Relaxed structures from a DFT study of the ligand transfer O* + POCl3 → O-POCl2* + Cl*, which hands Cl to a top Si atom (originally bonded to 4 O) on amorphous SiO2 with 1.4 free OH per nm²

They can include metastable forms and reference structures, such as a clean host or a free molecule. Learned potentials proposed many of the starting structures, and made any amorphous part.

A slab (Cl3H8O59PSi29), relaxed in r2SCAN+rVV10 with the first 34 atoms held:
100
Lattice="12.0481 0 0 -0.1842 12.0409 0 0 0 27.5" pbc="T T F"
H 6.495 8.504 6
H 1.397 2.37 6.221
H 5.891 4.253 6.189
H 11.44 11.547 6.235
O 0.269 11.591 6.618
O 0.771 2.226 6.933
O 8.161 3.645 7.092
H 10.633 4.226 7.212
Si 6.606 3.958 7.436
Si 6.571 8.685 7.449
Si 0.771 0.764 7.654
O 7.192 10.182 7.743
H 2.94 4.14 7.884
Si 9.444 3.98 8.027
O 5.941 2.668 8.148
O 7.549 7.546 8.092
O 5.076 8.57 8.086
O 2.237 0.405 8.21
O 6.488 5.182 8.481
O 9.145 0.083 8.704
O 11.695 0.874 8.784
O 9.067 5.368 8.81
O 3.884 10.753 8.875
O 9.703 2.679 8.951
Si 7.654 6.183 8.968
Si 7.948 10.878 9
Si 3.326 0.06 9.347
Si 10.2 1.178 9.301
Si 4.285 9.267 9.312
O 8.806 9.659 9.647
O 2.968 8.441 9.835
O 6.863 11.426 10.101
O 5.329 9.28 10.562
O 2.308 11.819 10.685
Si 2.977 4.298 9.355
O 3.081 5.89 9.521
Si 5.34 2.507 9.636
O 4.485 1.142 9.653
O 4.329 3.696 10.008
O 1.74 3.656 10.208
O 7.39 6.404 10.553
Si 2.862 7.042 10.604
O 6.584 2.661 10.658
O 10.472 1.078 10.868
O 1.403 6.789 11.266
Si 9.11 9.529 11.279
O 9.175 3.249 11.527
O 4.095 7.127 11.67
O 10.523 10.17 11.735
Si 7.072 11.628 11.68
O 8.121 0.94 11.829
Si 7.744 2.518 11.751
Si 1.365 3.331 11.765
O 9.013 7.998 11.785
Si 10.456 2.299 11.92
O 11.809 3.16 11.881
Si 7.739 7.008 12.013
Si 5.05 8.425 11.956
O 7.95 10.338 12.085
Si 2.029 0.3 12.159
O 2.095 1.941 12.219
O 6.452 7.868 12.526
O 0.314 11.92 12.499
O 5.798 11.942 12.644
O 1.775 4.634 12.685
Si 1.199 6.18 12.761
O 4.323 9.402 13.01
Si 11.342 10.762 13.015
O 8.057 5.892 13.144
O 7.255 2.958 13.199
O 10.197 1.593 13.33
O 2.828 11.654 13.258
O 11.743 6.133 13.356
O 0.233 9.564 13.561
O 1.951 7.326 13.664
Si 3.614 10.447 14.023
Cl 4.702 4.773 14.079
Si 9.344 0.521 14.241
O 10.268 11.331 14.154
Si 6.269 0.094 14.277
O 7.701 11.72 14.31
Si 1.21 8.583 14.42
Si 7.57 2.648 14.764
Si 8.27 5.699 14.766
O 2.48 9.57 14.867
O 4.859 11.188 14.863
O 6.272 1.588 14.994
Si 11.403 6.352 14.963
O 9.785 6.22 15.091
O 8.836 1.731 15.27
O 7.885 4.171 15.276
Cl 2.955 2.519 15.439
O 0.11 7.789 15.371
H 7.301 7.559 15.539
O 7.217 6.606 15.599
P 3.684 4.351 15.733
O -0.059 5.175 15.886
H 0.891 5.209 16.089
O 2.666 5.343 16.075
Cl 5.068 4.128 17.147

A slab (Cl3H8O59PSi29), relaxed in r2SCAN+rVV10 with the first 34 atoms held:
100
Lattice="12.0481 0 0 -0.1842 12.0409 0 0 0 27.5" pbc="T T F"
H 6.495 8.504 6
H 1.397 2.37 6.221
H 5.891 4.253 6.189
H 11.44 11.547 6.235
O 0.269 11.591 6.618
O 0.771 2.226 6.933
O 8.161 3.645 7.092
H 10.633 4.226 7.212
Si 6.606 3.958 7.436
Si 6.571 8.685 7.449
Si 0.771 0.764 7.654
O 7.192 10.182 7.743
H 2.94 4.14 7.884
Si 9.444 3.98 8.027
O 5.941 2.668 8.148
O 7.549 7.546 8.092
O 5.076 8.57 8.086
O 2.237 0.405 8.21
O 6.488 5.182 8.481
O 9.145 0.083 8.704
O 11.695 0.874 8.784
O 9.067 5.368 8.81
O 3.884 10.753 8.875
O 9.703 2.679 8.951
Si 7.654 6.183 8.968
Si 7.948 10.878 9
Si 3.326 0.06 9.347
Si 10.2 1.178 9.301
Si 4.285 9.267 9.312
O 8.806 9.659 9.647
O 2.968 8.441 9.835
O 6.863 11.426 10.101
O 5.329 9.28 10.562
O 2.308 11.819 10.685
Si 2.974 4.295 9.357
O 3.077 5.888 9.519
Si 5.339 2.508 9.635
O 4.486 1.141 9.653
O 4.329 3.696 10.005
O 1.743 3.65 10.217
O 7.393 6.406 10.552
Si 2.868 7.04 10.603
O 6.586 2.661 10.652
O 10.465 1.077 10.868
O 1.412 6.795 11.272
Si 9.112 9.532 11.278
O 9.171 3.251 11.535
O 4.101 7.124 11.667
O 10.525 10.174 11.734
Si 7.071 11.627 11.679
O 8.108 0.944 11.838
Si 7.736 2.523 11.754
Si 1.367 3.325 11.777
O 9.017 8.001 11.785
Si 10.454 2.298 11.921
O 11.809 3.154 11.883
Si 7.745 7.008 12.012
Si 5.055 8.42 11.955
O 7.955 10.343 12.086
Si 2.029 0.298 12.16
O 2.103 1.936 12.229
O 6.461 7.872 12.526
O 0.311 11.927 12.497
O 5.795 11.928 12.647
O 1.777 4.631 12.691
Si 1.201 6.171 12.759
O 4.325 9.391 13.014
Si 11.34 10.77 13.013
O 8.076 5.896 13.142
O 7.233 2.966 13.199
O 10.181 1.588 13.325
O 11.727 6.143 13.319
O 2.823 11.637 13.255
O 0.24 9.574 13.558
O 1.94 7.31 13.683
Si 3.612 10.436 14.022
Si 9.339 0.522 14.242
O 10.265 11.331 14.157
Si 6.266 0.082 14.278
O 7.698 11.715 14.32
Si 1.199 8.579 14.415
Si 7.557 2.649 14.76
Si 8.271 5.693 14.762
Si 11.417 6.355 14.93
O 2.479 9.554 14.869
O 4.854 11.18 14.866
O 6.263 1.58 14.992
O 9.804 6.166 15.101
O 0.413 2.589 15.195
O 8.826 1.735 15.268
O 7.866 4.171 15.28
H 7.247 7.565 15.432
O 0.075 7.803 15.359
Cl 3.289 2.256 15.577
H 0.055 4.326 15.578
O 7.233 6.619 15.59
O 0.151 5.263 15.817
P 1.394 2.005 16.111
Cl 1.189 0.029 16.317
Cl 1.288 2.714 17.97

A slab (Cl3H8O59PSi29), relaxed in r2SCAN+rVV10 with the first 34 atoms held:
100
Lattice="12.0481 0 0 -0.1842 12.0409 0 0 0 27.5" pbc="T T F"
H 6.495 8.504 6
H 1.397 2.37 6.221
H 5.891 4.253 6.189
H 11.44 11.547 6.235
O 0.269 11.591 6.618
O 0.771 2.226 6.933
O 8.161 3.645 7.092
H 10.633 4.226 7.212
Si 6.606 3.958 7.436
Si 6.571 8.685 7.449
Si 0.771 0.764 7.654
O 7.192 10.182 7.743
H 2.94 4.14 7.884
Si 9.444 3.98 8.027
O 5.941 2.668 8.148
O 7.549 7.546 8.092
O 5.076 8.57 8.086
O 2.237 0.405 8.21
O 6.488 5.182 8.481
O 9.145 0.083 8.704
O 11.695 0.874 8.784
O 9.067 5.368 8.81
O 3.884 10.753 8.875
O 9.703 2.679 8.951
Si 7.654 6.183 8.968
Si 7.948 10.878 9
Si 3.326 0.06 9.347
Si 10.2 1.178 9.301
Si 4.285 9.267 9.312
O 8.806 9.659 9.647
O 2.968 8.441 9.835
O 6.863 11.426 10.101
O 5.329 9.28 10.562
O 2.308 11.819 10.685
Si 2.975 4.292 9.357
O 3.067 5.885 9.519
Si 5.34 2.506 9.634
O 4.485 1.142 9.652
O 4.333 3.697 10.005
O 1.744 3.641 10.213
O 6.591 2.65 10.649
O 7.391 6.405 10.551
Si 2.864 7.04 10.601
O 10.461 1.075 10.869
O 1.407 6.805 11.271
Si 9.112 9.528 11.277
O 9.168 3.244 11.547
O 4.101 7.116 11.661
O 10.525 10.17 11.729
Si 7.07 11.622 11.681
Si 7.732 2.517 11.759
Si 1.367 3.321 11.773
O 9.016 7.997 11.785
O 8.11 0.938 11.855
Si 10.455 2.294 11.925
O 11.81 3.152 11.882
Si 7.742 7.006 12.011
Si 5.052 8.415 11.951
O 7.954 10.337 12.085
Si 2.031 0.297 12.163
O 2.105 1.936 12.232
O 6.458 7.87 12.526
O 0.314 11.919 12.494
O 5.793 11.917 12.647
O 1.772 4.636 12.678
Si 1.194 6.175 12.754
O 4.311 9.378 13.009
Si 11.34 10.765 13.01
O 8.068 5.89 13.139
O 7.212 2.964 13.197
O 10.202 1.586 13.334
O 11.719 6.139 13.312
O 2.83 11.635 13.252
O 0.232 9.564 13.554
O 1.933 7.305 13.688
Si 3.608 10.427 14.018
O 10.26 11.323 14.149
Si 9.337 0.517 14.237
Si 6.266 0.069 14.278
O 7.698 11.705 14.321
Si 1.191 8.578 14.419
Si 7.537 2.641 14.757
Si 8.258 5.685 14.759
Si 11.405 6.349 14.922
O 2.47 9.556 14.87
O 4.862 11.151 14.862
O 6.255 1.564 14.992
O 9.795 6.153 15.097
O 8.817 1.737 15.252
O 7.84 4.166 15.277
O 0.897 2.612 15.404
Cl 3.579 3.764 15.359
H 7.265 7.567 15.446
O 0.066 7.793 15.357
H 0.059 4.313 15.597
O 7.225 6.619 15.585
O 0.141 5.255 15.809
P 2.133 2.677 16.185
Cl 2.959 0.893 16.514
Cl 1.906 3.447 18.011

A slab (Cl3H8O59PSi29), relaxed in r2SCAN+rVV10 with the first 34 atoms held:
100
Lattice="12.0481 0 0 -0.1842 12.0409 0 0 0 27.5" pbc="T T F"
H 6.495 8.504 6
H 1.397 2.37 6.221
H 5.891 4.253 6.189
H 11.44 11.547 6.235
O 0.269 11.591 6.618
O 0.771 2.226 6.933
O 8.161 3.645 7.092
H 10.633 4.226 7.212
Si 6.606 3.958 7.436
Si 6.571 8.685 7.449
Si 0.771 0.764 7.654
O 7.192 10.182 7.743
H 2.94 4.14 7.884
Si 9.444 3.98 8.027
O 5.941 2.668 8.148
O 7.549 7.546 8.092
O 5.076 8.57 8.086
O 2.237 0.405 8.21
O 6.488 5.182 8.481
O 9.145 0.083 8.704
O 11.695 0.874 8.784
O 9.067 5.368 8.81
O 3.884 10.753 8.875
O 9.703 2.679 8.951
Si 7.654 6.183 8.968
Si 7.948 10.878 9
Si 3.326 0.06 9.347
Si 10.2 1.178 9.301
Si 4.285 9.267 9.312
O 8.806 9.659 9.647
O 2.968 8.441 9.835
O 6.863 11.426 10.101
O 5.329 9.28 10.562
O 2.308 11.819 10.685
Si 3.035 4.292 9.378
O 4.461 1.15 9.641
Si 5.365 2.469 9.625
O 2.999 5.878 9.625
O 4.429 3.719 10.015
O 1.829 3.583 10.205
O 6.701 2.345 10.536
O 7.345 6.405 10.54
Si 2.82 7.072 10.674
O 10.395 1.07 10.878
Si 9.125 9.457 11.26
O 1.392 6.927 11.445
O 9.115 3.211 11.589
O 10.578 10.04 11.646
O 11.786 3.241 11.682
O 4.072 7.137 11.711
Si 7.066 11.55 11.7
Si 7.698 2.47 11.77
Si 1.362 3.359 11.754
O 8.986 7.933 11.774
Si 10.482 2.335 11.889
Si 7.676 6.988 12.019
Si 5.035 8.435 11.952
Si 2.002 0.306 12.149
O 7.99 10.301 12.074
O 8.168 0.87 12.17
O 1.992 1.94 12.247
O 6.436 7.91 12.522
O 0.319 11.816 12.466
O 1.802 4.679 12.642
O 5.762 11.851 12.599
Si 1.125 6.178 12.878
O 4.263 9.432 12.937
O 6.885 3.032 13
Si 11.258 10.734 12.957
O 7.884 5.838 13.122
O 2.861 11.735 13.224
O 10.372 1.657 13.33
O 11.676 5.838 13.4
O 0.054 9.557 13.722
O 10.038 11.368 13.849
Si 9.125 0.595 13.899
O 1.634 7.324 13.953
Si 3.623 10.504 13.951
Si 6.2 0.014 14.259
H 11.305 2.672 14.321
O 7.597 11.674 14.385
Si 7.151 2.677 14.576
O 11.892 3.415 14.562
Si 1.2 8.773 14.556
O 9.644 4.839 14.717
Si 11.239 4.879 14.665
Si 8.131 5.412 14.693
O 5.999 1.535 14.844
O 8.562 1.905 14.796
O 2.509 9.686 14.803
O 4.838 11.113 14.863
O 7.18 4.162 15.209
O 7.875 6.632 15.692
H 8.567 7.306 15.808
O 10.039 8.399 15.926
O 0.555 8.581 16.071
Cl -0.047 5.609 16.404
P 11.198 8.894 16.666
Cl 11.188 10.892 16.89
Cl 11.328 8.233 18.539

A slab (Cl3H8O59PSi29), relaxed in r2SCAN+rVV10 with the first 34 atoms held:
100
Lattice="12.0481 0 0 -0.1842 12.0409 0 0 0 27.5" pbc="T T F"
H 6.495 8.504 6
H 1.397 2.37 6.221
H 5.891 4.253 6.189
H 11.44 11.547 6.235
O 0.269 11.591 6.618
O 0.771 2.226 6.933
O 8.161 3.645 7.092
H 10.633 4.226 7.212
Si 6.606 3.958 7.436
Si 6.571 8.685 7.449
Si 0.771 0.764 7.654
O 7.192 10.182 7.743
H 2.94 4.14 7.884
Si 9.444 3.98 8.027
O 5.941 2.668 8.148
O 7.549 7.546 8.092
O 5.076 8.57 8.086
O 2.237 0.405 8.21
O 6.488 5.182 8.481
O 9.145 0.083 8.704
O 11.695 0.874 8.784
O 9.067 5.368 8.81
O 3.884 10.753 8.875
O 9.703 2.679 8.951
Si 7.654 6.183 8.968
Si 7.948 10.878 9
Si 3.326 0.06 9.347
Si 10.2 1.178 9.301
Si 4.285 9.267 9.312
O 8.806 9.659 9.647
O 2.968 8.441 9.835
O 6.863 11.426 10.101
O 5.329 9.28 10.562
O 2.308 11.819 10.685
Si 2.967 4.311 9.374
Si 5.334 2.518 9.631
O 2.961 5.897 9.625
O 4.469 1.159 9.654
O 4.35 3.735 9.989
O 1.766 3.629 10.237
O 7.342 6.418 10.533
O 6.595 2.637 10.632
Si 2.821 7.082 10.688
O 10.452 1.065 10.862
Si 9.135 9.5 11.283
O 1.41 6.929 11.484
O 9.16 3.223 11.585
O 4.083 7.156 11.719
Si 7.092 11.608 11.678
Si 7.721 2.501 11.756
O 11.791 3.149 11.791
Si 1.34 3.338 11.786
O 8.996 7.959 11.774
O 10.563 10.08 11.788
O 8.115 0.93 11.862
Si 10.457 2.277 11.935
Si 7.703 6.993 11.992
Si 5.064 8.439 11.951
O 7.99 10.334 12.083
Si 2.05 0.297 12.173
O 2.037 1.935 12.255
O 6.46 7.893 12.541
O 0.393 11.772 12.568
O 1.698 4.655 12.726
O 5.835 11.893 12.667
Si 1.114 6.195 12.915
O 4.378 9.455 12.972
O 7.906 5.813 13.08
Si 11.36 10.675 13.093
O 7.152 2.94 13.175
O 2.959 11.75 13.221
O 10.285 1.427 13.28
O 11.606 6.053 13.38
O 0.174 9.443 13.732
O 1.75 7.26 14
Si 3.728 10.537 13.969
Si 9.374 0.464 14.227
O 10.676 3.789 14.232
O 10.264 11.244 14.196
Si 6.324 0.045 14.295
O 7.742 11.682 14.358
Si 1.344 8.724 14.592
Si 7.468 2.612 14.732
Si 10.912 5.322 14.664
Si 7.958 5.617 14.713
H 10.271 3.154 14.84
O 2.63 9.681 14.804
O 4.945 11.152 14.895
O 6.259 1.52 15.012
H 6.725 7.447 15.006
O 8.846 1.793 15.144
O 9.5 5.982 15.09
O 7.588 4.124 15.308
O 6.925 6.616 15.443
O 0.735 8.469 16.106
Cl 0.102 5.391 16.274
O 0.077 10.885 16.696
Cl 10.087 8.805 16.867
P -0.072 9.469 17.003
Cl 0.486 8.944 18.848

A slab (Cl3H8O59PSi29), relaxed in r2SCAN+rVV10 with the first 34 atoms held:
100
Lattice="12.0481 0 0 -0.1842 12.0409 0 0 0 27.5" pbc="T T F"
H 6.495 8.504 6
H 1.397 2.37 6.221
H 5.891 4.253 6.189
H 11.44 11.547 6.235
O 0.269 11.591 6.618
O 0.771 2.226 6.933
O 8.161 3.645 7.092
H 10.633 4.226 7.212
Si 6.606 3.958 7.436
Si 6.571 8.685 7.449
Si 0.771 0.764 7.654
O 7.192 10.182 7.743
H 2.94 4.14 7.884
Si 9.444 3.98 8.027
O 5.941 2.668 8.148
O 7.549 7.546 8.092
O 5.076 8.57 8.086
O 2.237 0.405 8.21
O 6.488 5.182 8.481
O 9.145 0.083 8.704
O 11.695 0.874 8.784
O 9.067 5.368 8.81
O 3.884 10.753 8.875
O 9.703 2.679 8.951
Si 7.654 6.183 8.968
Si 7.948 10.878 9
Si 3.326 0.06 9.347
Si 10.2 1.178 9.301
Si 4.285 9.267 9.312
O 8.806 9.659 9.647
O 2.968 8.441 9.835
O 6.863 11.426 10.101
O 5.329 9.28 10.562
O 2.308 11.819 10.685
Si 3.035 4.292 9.378
O 4.461 1.15 9.641
Si 5.365 2.469 9.625
O 2.999 5.878 9.625
O 4.429 3.719 10.015
O 1.829 3.583 10.205
O 6.701 2.345 10.536
O 7.346 6.405 10.54
Si 2.82 7.072 10.675
O 10.395 1.07 10.878
Si 9.125 9.457 11.26
O 1.392 6.927 11.445
O 9.115 3.211 11.589
O 10.578 10.04 11.646
O 11.786 3.241 11.682
O 4.072 7.138 11.712
Si 7.066 11.55 11.7
Si 7.698 2.47 11.77
Si 1.362 3.359 11.754
O 8.986 7.933 11.774
Si 10.482 2.335 11.889
Si 7.676 6.988 12.019
Si 5.035 8.435 11.952
Si 2.002 0.306 12.149
O 7.99 10.301 12.074
O 8.168 0.87 12.169
O 1.992 1.94 12.247
O 6.437 7.909 12.522
O 0.319 11.816 12.466
O 1.801 4.679 12.642
O 5.762 11.851 12.599
Si 1.124 6.179 12.878
O 4.264 9.432 12.937
O 6.885 3.033 13
Si 11.258 10.735 12.957
O 7.886 5.838 13.122
O 2.862 11.735 13.224
O 10.372 1.657 13.33
O 11.675 5.838 13.4
O 0.053 9.557 13.722
O 10.038 11.369 13.849
Si 9.125 0.596 13.899
O 1.633 7.324 13.953
Si 3.623 10.504 13.951
Si 6.2 0.014 14.259
H 11.301 2.674 14.32
O 7.597 11.674 14.385
Si 7.151 2.677 14.576
O 11.889 3.415 14.562
Si 1.2 8.774 14.556
O 9.645 4.845 14.723
Si 11.239 4.881 14.667
Si 8.13 5.414 14.694
O 5.999 1.536 14.845
O 8.562 1.905 14.796
O 2.509 9.686 14.803
O 4.838 11.113 14.863
O 7.18 4.162 15.209
O 7.869 6.635 15.691
H 8.562 7.308 15.808
O 10.04 8.393 15.924
O 0.555 8.583 16.071
Cl -0.038 5.608 16.403
P 11.196 8.891 16.665
Cl 11.18 10.888 16.891
Cl 11.327 8.229 18.539

A slab (Cl3H8O59PSi29), relaxed in r2SCAN+rVV10 with the first 34 atoms held:
100
Lattice="12.0481 0 0 -0.1842 12.0409 0 0 0 27.5" pbc="T T F"
H 6.495 8.504 6
H 1.397 2.37 6.221
H 5.891 4.253 6.189
H 11.44 11.547 6.235
O 0.269 11.591 6.618
O 0.771 2.226 6.933
O 8.161 3.645 7.092
H 10.633 4.226 7.212
Si 6.606 3.958 7.436
Si 6.571 8.685 7.449
Si 0.771 0.764 7.654
O 7.192 10.182 7.743
H 2.94 4.14 7.884
Si 9.444 3.98 8.027
O 5.941 2.668 8.148
O 7.549 7.546 8.092
O 5.076 8.57 8.086
O 2.237 0.405 8.21
O 6.488 5.182 8.481
O 9.145 0.083 8.704
O 11.695 0.874 8.784
O 9.067 5.368 8.81
O 3.884 10.753 8.875
O 9.703 2.679 8.951
Si 7.654 6.183 8.968
Si 7.948 10.878 9
Si 3.326 0.06 9.347
Si 10.2 1.178 9.301
Si 4.285 9.267 9.312
O 8.806 9.659 9.647
O 2.968 8.441 9.835
O 6.863 11.426 10.101
O 5.329 9.28 10.562
O 2.308 11.819 10.685
Si 2.945 4.308 9.37
O 4.469 1.155 9.649
Si 5.322 2.518 9.627
O 2.96 5.896 9.598
O 4.32 3.719 9.991
O 1.723 3.654 10.235
O 7.327 6.417 10.533
O 6.571 2.635 10.64
Si 2.824 7.074 10.667
O 10.478 1.101 10.874
Si 9.124 9.48 11.292
O 1.404 6.941 11.439
O 9.128 3.253 11.537
Si 7.713 2.49 11.744
O 4.085 7.131 11.699
Si 7.1 11.601 11.672
O 8.135 0.921 11.827
Si 1.319 3.374 11.794
O 8.97 7.938 11.778
O 10.547 10.063 11.834
Si 10.429 2.328 11.924
O 11.76 3.219 11.88
Si 5.041 8.434 11.939
Si 7.655 6.99 12.006
O 7.983 10.322 12.081
Si 2.036 0.322 12.16
O 2.018 1.962 12.237
O 6.438 7.926 12.535
O 0.36 11.827 12.529
O 5.82 11.882 12.63
O 1.697 4.694 12.718
Si 1.078 6.222 12.867
O 4.282 9.451 12.905
O 7.783 5.807 13.099
Si 11.344 10.736 13.1
O 7.168 2.881 13.18
O 11.546 6.071 13.223
O 2.923 11.768 13.232
O 10.207 1.632 13.346
O 0.207 9.581 13.812
Si 3.712 10.536 13.937
O 1.677 7.31 13.956
Si 9.335 0.572 14.245
O 10.273 11.386 14.186
Si 6.305 0.008 14.257
O 7.736 11.708 14.303
Si 1.352 8.769 14.603
Si 7.948 5.398 14.687
Si 10.84 6.038 14.695
Si 7.352 2.556 14.76
O 9.548 5.086 14.772
O 2.65 9.698 14.828
O 4.955 11.086 14.855
O 6.147 1.461 14.982
Cl 10.079 7.926 15.08
O 8.728 1.787 15.226
O 7.241 4.061 15.324
H 7.654 7.445 15.51
O 7.338 6.548 15.638
O -0.074 5.589 15.726
O 0.82 8.524 16.148
H -0.052 5.887 16.659
Cl 3.161 7.301 17.225
P 1.279 7.922 17.502
O 0.399 6.88 18.032
Cl 1.439 9.497 18.713
